Simulation summary

| crystal | system | method | remark | result |
|---|---|---|---|---|
| non-crystalline Ga-Zn oxide of metal composition Ga:Zn = 1:5 | Zn atom (bonded to 4 O; to 5 O without the defect; 2.03 Å from the defect) at an O vacancy holding one H (charge +1; as H on metal; the missing O was bonded to 4 Zn; nearest metals Zn at 1.9 Å, Zn at 2.0 Å, Zn at 2.0 Å, Zn at 2.4 Å and Zn at 3.1 Å) | HSE06 on r²SCAN geometries | such values missed their lab check; a learned potential made the glass | quadrupole coupling C_Q of ⁶⁷Zn -24.0 MHz |
| amorphous In-Zn oxide (In:Zn = 1:5) | Zn atom (bonded to 5 O; to 4 O without the defect; 3.68 Å from the defect) at an O vacancy (charge +2; the missing O was bonded to 1 In and 3 Zn; nearest metals Zn at 2.4 Å, Zn at 2.5 Å, Zn at 2.7 Å, Zn at 3.1 Å and In at 3.1 Å) | DFT (r2SCAN) | such values missed their lab check; a learned potential made the glass; includes a lasting rearrangement of the glass | quadrupole coupling C_Q of ⁶⁷Zn -28.2 MHz; field-gradient asymmetry η 0.38 |
| non-crystalline In–Ga–Zn oxide with [In]:[Ga]:[Zn] = 5:1:6 | Zn atom (bonded to 4 O at 1.91 to 2.12 Å), defect-free, quenched sample 7 | r²SCAN with semicore states | such values missed their lab check; a learned potential made the glass | quadrupole coupling C_Q of ⁶⁷Zn 44.6 MHz |
| non-crystalline Ga-Zn oxide of metal composition Ga:Zn = 1:1 | Zn atom (neighbours O at 1.88, 1.93 and 1.99 Å; H at 1.65 Å; nearest metal Ga at 2.88 Å; 1.65 Å from the defect) at an O vacancy holding one H (charge +1; as H on metal; the missing O was bonded to 1 Ga and 2 Zn; nearest metals Zn at 2.0 Å, Ga at 2.1 Å, Zn at 2.3 Å, Ga at 2.9 Å and Ga at 3.2 Å) | DFT (r2SCAN) | such values missed their lab check; a learned potential made the glass | quadrupole coupling C_Q of ⁶⁷Zn 15.6 MHz; field-gradient asymmetry η 0.67 |
| non-crystalline In-Zn oxide of metal composition In:Zn = 1:3 | Zn atom (bonded to 4 O; 2.99 Å from the defect) at two interstitial H from a split H2 (charge 0; as one H on metal and a hydroxyl; the metals nearest to either H are Zn at 1.6 Å, Zn at 2.3 Å, Zn at 2.4 Å, Zn at 2.4 Å and Zn at 2.6 Å) | DFT (r2SCAN) | such values missed their lab check; a learned potential made the glass | quadrupole coupling C_Q of ⁶⁷Zn -15.9 MHz; field-gradient asymmetry η 0.57 |
| non-crystalline In-Zn oxide of metal composition In:Zn = 1:2 | Zn atom (with a share of the trapped electrons; neighbours O at 1.94, 1.99 and 2.17 Å; nearest metal Zn at 2.44 Å; 1.83 Å from the defect) at an O vacancy holding one H (charge -1; as H on metal; the missing O was bonded to 4 Zn; nearest metals Zn at 1.8 Å, Zn at 1.8 Å, Zn at 2.0 Å, Zn at 2.1 Å and Zn at 2.9 Å) | HSE06 on r²SCAN geometries | such values missed their lab check; a learned potential made the glass; it may ionize in a larger cell; metals trap two of the electrons, and in HSE06 such forms are almost never as stable as charge +1 | quadrupole coupling C_Q of ⁶⁷Zn -22.9 MHz; field-gradient asymmetry η 0.77 |
| amorphous Ga-Zn oxide (Ga:Zn = 1:2) | Zn atom (bonded to 4 O; 3.51 Å from the defect) at an O vacancy with one H 3.8 Å away (charge -1; as H on metal; the missing O was bonded to 2 Ga and 1 Zn; the metals nearest to the vacant site are Zn at 1.7 Å, Ga at 1.8 Å, Zn at 2.1 Å, Zn at 2.4 Å and Zn at 2.8 Å) | LAK on r²SCAN geometries | such values missed their lab check; a learned potential made the glass; metals trap two of the electrons, and in HSE06 such forms are almost never as stable as charge +1 | quadrupole coupling C_Q of ⁶⁷Zn -23.4 MHz |
| non-crystalline Ga-Zn oxide of metal composition Ga:Zn = 2:1 | Zn atom (bonded to 4 O; 3.27 Å from the defect) at an O vacancy (charge 0; the missing O was bonded to 3 Ga; nearest metals Ga at 1.4 Å, Ga at 2.2 Å, Ga at 2.8 Å, Zn at 3.3 Å and Ga at 3.3 Å) | HSE06 on r²SCAN geometries | such values missed their lab check; a learned potential made the glass | quadrupole coupling C_Q of ⁶⁷Zn 25.9 MHz |